amorphous Al2O3 with 7.2 OH per nm², reaction OH* + Hacac → acac* + H2O (Hacac = acetylacetone (enol)), 1.11 nm² cell; ωB97M-V//r²SCAN+rVV10 (remark: r2SCAN+rVV10 missed its lab check on barriers; one patch of a glass that a learned potential made; the slab has a lower form); activation barrier (from the adsorbed state) 0.58 eV; transition-state energy (relative to the separated reactants) -0.92 eV
aqueous cleavage of the Si-O bond of Si(OSi(OH)3)2F-OSi(OH)3 (a cluster model of SiO2) by HF2⁻, associative pathway, 3 additional explicit waters, etchant concentration 1 mol/L; PBE0-D3(BJ)/SMD//B3LYP-D4 (remark: this method missed its lab check); Gibbs energy of the reactant complex relative to the separated reactants (25 °C) -20.2 kJ/mol; Gibbs energy of the first transition state relative to the separated reactants (Si-F forms and H transfer, 25 °C) 36.6 kJ/mol; Gibbs energy of the first intermediate relative to the separated reactants (adduct, 25 °C) 17.2 kJ/mol; Gibbs energy of the second transition state relative to the separated reactants (H transfer, 25 °C) 25.7 kJ/mol; Gibbs energy of the second intermediate relative to the separated reactants (adduct, 25 °C) 23.5 kJ/mol; Gibbs energy of the third transition state relative to the separated reactants (Si-O breaks, 25 °C) 35.4 kJ/mol
hydroxylated α-cristobalite SiO$_2$(101) (single silanols, 4.9 OH/nm²), band of the O-H stretch of OH bonded to Hf and Si (one mode per cell) at the reacting site before the step Hf-O-H* + HfCl4 → Hf-O-HfCl3* + HCl (earlier: HfCl4 binds at O-H and loses Cl as HCl, then H2O replaces the grafted group's Cl with OH, releasing HCl (three times)), cell covering 1.6 square nanometres; rev-vdW-DF2 (remark: such values missed their lab check in r2SCAN+rVV10); harmonic wavenumber 3574 cm-1
O(2×1)/Mo(110) with threefold-hollow adsorption at θ_O = 0.5, surface Mo atom (bonded to 2 O and 10 Mo, and to O of the adsorbate; 1.1 Å below the adsorbate-free surface's top heavy atom) beside intact adsorbed EtCOOH, adsorption density 0.89 nm⁻²; PBEsol ΔSCF on r²SCAN+rVV10 geometries (remark: its lab check passed, but had no case like this); core-level Mo 3d5/2 binding energy (from the Fermi level, calibrated to one measured line) 228.36 eV; core-level Mo 3d5/2 binding-energy shift (relative to the substrate's own line) 0.46 eV
TiTaN$_2$ [I4$_1$/amd], neutral $\mathrm{Va_{N}}$ center, chemically ordered alloy; PBEsol on r²SCAN geometries (remark: not checked against measurements); formation energy (against N2) 2.62 eV
magnesia, $\mathrm{Ti_{i}}$ center; r2SCAN meta-GGA (remark: the spin is unsure; a lower state may be missing); unpaired electrons (charge +3) 1; unpaired electrons (charge +2) 0.0; unpaired electrons (charge +1) 3; unpaired electrons (charge 0) 2; local moment on the Ti atom (charge +3, in its PAW sphere) 0.86 μB; local moment on the Ti atom (charge +1, in its PAW sphere) 2.13 μB
beta-trisilicon tetranitride, ($\mathrm{Va_{N}}$–$\mathrm{Ge_{Si}}$) defect complex, charge 0, spin 1/2, on the N site with 3 Si at a mean 1.73 Å, about Cs symmetry, nucleus: Si with 3 N at 1.72 to 1.74 Å, with the most spin; PBEsol on HSE06 geometries (remark: the isotropic part lacks core polarization); isotropic ²⁹Si hyperfine coupling a -518 MHz; axial ²⁹Si hyperfine coupling b (A∥ = a + 2b) -31.9 MHz
atomic Ir adsorbed on Ir(211); RPBE//rev-vdW-DF2 (remark: the same calculation in rev-vdW-DF2 missed its lab check); formation energy (against Ir(s)) 0.47 eV
F–Si(100)(2×1) with one Si–F bond per dimer atom, Cl atom (bonded to Mo; one of 2 alike) of intact adsorbed MoO2Cl2, adsorption density 0.85 nm⁻²; r²SCAN ΔSCF on r²SCAN+rVV10 geometries (remark: not checked against measurements; a bond of the surface opens; less sure, as electrons probably drifted into a level that the hole pulls down); core-level Cl 2p3/2 binding-energy shift (relative to Cl bonded to Mo in gaseous MoO2Cl2) -1.80 eV; final-state (screening) part of the Cl 2p3/2 shift (relative to Cl bonded to Mo in gaseous MoO2Cl2) -1.90 eV
the reaction CH2N* → HCN* + H* on Si-terminated tetragonal WSi2(112); harmonic transition-state theory on RPBE//rev-vdW-DF2 (remark: the surface itself rearranges; the barrier may be too low, as DFT didn't follow the whole path); log10 of the backward rate constant in s⁻¹ (300 °C, per site at unit coverages) 3.4
MoH$_2$_ads → MoH_ads + H_ads on silicon-terminated Mo$_3$Si(110); r²SCAN+rVV10//rev-vdW-DF2 (remark: this method puts whole depositions too far uphill); reaction energy (each species adsorbed separately) 0.16 eV
InGaZnO$_4$ with an amorphous structure, O atom (bonded to 2 In and 1 Ga; 2.60 Å from the defect) at an O vacancy holding one H (charge -1; as H on metal; the missing O was bonded to 3 In and 1 Zn; nearest metals In at 2.1 Å, Zn at 2.3 Å, In at 2.5 Å, In at 2.8 Å and Ga at 3.0 Å); HSE06 on r²SCAN geometries (remark: such values missed their lab check; a learned potential made the glass; it may ionize in a larger cell; metals trap two of the electrons, and in HSE06 such forms are almost never as stable as charge +1; includes a lasting rearrangement of the glass); quadrupole coupling C_Q of ¹⁷O 6.37 MHz
gaseous WF2(NH2)⁺, triplet, cation of: amidodifluorotungsten; B2GP-PLYP-D3(BJ)//ωB97X-D3(BJ) (remark: the singlet is spin-contaminated, so the true gap may differ much; a ground state's spin is unsure); electronic energy of the singlet relative to the triplet 0.07 eV
Rh(CH$_3$NC(CH$_3$)NCH$_2$) fragment adsorbed on the (111) surface of rhodium; rev-vdW-DF2; Rh-N bond length within the adsorbate 2.13 Å
4H-carborundum, $\mathrm{Au_{i}}$ center, M$_{tot}$ = 1 μ_B at q = 0, M$_{tot}$ = 0 μ_B at q = -1, metastable state at q = 0; r2SCAN meta-GGA (remark: one charge is never the lowest (negative U); this method missed its lab check); transition level above valence band (0/-1) 1.82 eV; transition level below conduction band (0/-1) 0.79 eV
m-hafnium dioxide, $\mathrm{Co_{i}}$ center, charge +3, spin 1, about Ci symmetry, nucleus: Co with 4 O at 1.82 to 1.84 Å and 2 Hf at 2.59 Å, part of the defect and with the most spin; r²SCAN on HSE06 geometries (remark: not checked against measurements); quadrupole coupling eQVzz/h of ⁵⁹Co -66.2 MHz
gas-phase EI fragmentation pathway YCl$_3$(OH$_2$) + e⁻ → YCl$_2$(OH$_2$) + Cl⁺ + 2e⁻; CCSD(T)//ωB97X-D3(BJ) (remark: not checked against measurements); thermochemical threshold energy at 0 K 18.50 eV
gaseous ZnHPh, name: hydrido(phenyl)zinc; B2GP-PLYP-D3(BJ)//ωB97X-D3(BJ) (remark: not checked against measurements); vertical ionization energy 9.08 eV; adiabatic ionization energy 8.80 eV
an adlayer of NiCp on Ni-terminated δ-Ni2Si(100) (axes b < a < c), 1.05 nm² cell; rev-vdW-DF2 (remark: lies above a mixture of thinner and denser layers in rev-vdW-DF2); work function (2.9 per nm²) 4.08 eV; mean Bader charge per adsorbate (2.9 per nm²) -0.33 e
monoclinic zirconium oxide, $\mathrm{Ru_{Zr}}$ center, N↑ − N↓ equivalent to 2 μB at q = 0 and 1 μB at q = -1; DD-r²SCAN (remark: such values missed their lab check); vertical emission energy if radiative (electron capture at charge 0) 1.98 eV; vertical photoionization energy (electron release from charge -1) 3.73 eV
wurtzite Ga0.75Sc0.25N with Y on 8.33% of the cation sites, stress-free, one quasi-random Ga32Sc12Y4N48 cell, single domain; DFT-LDA (remark: the same calculation in r2SCAN+rVV10 missed its lab check); piezoelectric constant d33 16.4 pm/V; piezoelectric constant d31 -6.3 pm/V; piezoelectric constant d15 -4.3 pm/V; piezoelectric constant d33,f of a clamped film (along c) 9.32 pm/V
nickel monoaluminide [Pm-3m], $\mathrm{Re_{Ni}}$ center; r2SCAN meta-GGA (remark: not checked against measurements); formation energy relative to that of Re's most stable site (extreme Ni-rich limit, where a native defect costs no energy) 0.00 eV; formation energy relative to that of Re's most stable site (extreme Al-rich limit, where a native defect costs no energy) 0.00 eV; formation energy relative to that of Re's most stable site (chemical potentials midway between their two extremes) 0.00 eV
a single Ir adatom on bare RuAl(110); RPBE (remark: the same calculation in r2SCAN+rVV10 missed its lab check on barriers); hopping diffusion barrier in the easiest direction 0.632 eV
a-InGaZnO (In:Ga:Zn = 1:1:2), O atom (neighbours Zn at 2.05 Å (which has 4 O), In at 2.18 Å (6 O), In at 2.21 Å (5 O), In at 2.29 Å (5 O); 2.87 Å from the defect) at an O vacancy holding one H (charge +1; as H on metal; the missing O was bonded to 1 In, 1 Ga and 2 Zn; nearest metals Zn at 1.9 Å, Ga at 1.9 Å, In at 2.2 Å, Zn at 2.4 Å and In at 3.4 Å); HSE06 ΔSCF on r²SCAN geometries (remark: not checked against measurements; a learned potential made the glass; without the cell's charged background, about 0.2 eV higher per unit of positive charge); core-level O 1s binding-energy shift (relative to its element's mean in the defect-free film) -0.49 eV
substitutional Al on the Sn site in freestanding 1T-SnSe$_2$ monolayer; dielectric-dependent range-separated hybrid r²SCAN (remark: a charge is only barely stable); most stable charge with Fermi level in mid gap -1 e; highest stable charge 2 e; lowest stable charge -1 e
the gas-phase dissociative ionization e⁻ + Zn(acac) → Zn + acac⁺ (rearranged) + 2 e⁻, acac: acetylacetonato; r²SCAN-D4//ωB97X-D3(BJ) (remark: not checked against measurements); thermochemical threshold energy at 0 K 10.29 eV
cleavage of the YCl–O bond in gas-phase YOCl; B2GP-PLYP-D3(BJ)//ωB97X-D3(BJ) (remark: not checked against measurements); bond dissociation energy at 0 K 6.58 eV
the reaction TiCl4* + SiI3* → TiCl3* + SiClI3* on Si-terminated C54-TiSi2(111); optB88-vdW//rev-vdW-DF2 (remark: the same calculation in rev-vdW-DF2 missed its lab check; further bonds break past the saddle; the top lies below the separated reactants or products); activation barrier from the separately adsorbed reactants 0.71 eV
elementary step Ir(CH$_2$CHCH$_2$)(CO)$_3$* → Ir(CO)$_3$* + CH$_2$CHCH$_2$* on IrAl(110) with mixed Al/Ir termination; harmonic transition-state theory on optB88-vdW//rev-vdW-DF2 (remark: the same calculation in rev-vdW-DF2 missed its lab check on barriers); log10 of the forward rate constant in s⁻¹ (200 °C) 10.3; log10 of the forward rate constant in s⁻¹ (300 °C) 10.9; log10 of the forward rate constant in s⁻¹ (400 °C) 11.4; log10 of the backward rate constant in s⁻¹ (300 °C, per site at unit coverages) 6.3; log10 of the reaction probability per collision from the gas (300 °C) 0.0
bare Ru(0001), reaction RuCp2 → Ru(C5H5)* + C5H5* (dissociative adsorption), 1.01 nm² cell; r²SCAN+rVV10; zero-point correction to the reaction energy (from the separated reactants to the product) -0.08 eV
anatase TiO$_2$ with 1 Ti replaced by Hf in a supercell of 8 formula units, (001) film at +2% biaxial strain, space group P2, the ideal anatase cell's axes a ≤ b; DFT (PBEsol) (remark: not checked against measurements; the cell is polar, so this may be a frozen ferroelectric's response; includes local shifts around the defects); ionic polarization from formal charges 2.3 μC/cm²
amorphous Al$_2$O$_3$ film on amorphous SiO$_2$, added F atom (bonded to 1 Si at 1.63 Å and 1 Al at 2.02 Å with an angle of 121°; 0.3 Å into the amorphous Al2O3 from the interface) at an O vacancy with added F (charge +1; 0.3 Å into the amorphous Al2O3 from the interface) in a stack; PBEsol ΔSCF on HSE06 geometries (remark: atoms' shifts narrowly missed their lab check; one small model of the interface; includes a wider rearrangement of the stack); core-level F 1s binding energy (from the valence band maximum of amorphous Al2O3, calibrated to one measured line) 686.66 eV